Within r2SCAN, ordered GaP0.2As0.8 [I-4] (at the lattice parameters of In5PAs4) is found to have a theoretical VBM–CBM gap of 0.0 eV. In the lab, GaP0.2As0.8 (alloy, F-43m) shows a band gap of 1.67 eV (polycrystal, 1e+17 carriers per cm³, 300 K, direct, electroreflectance).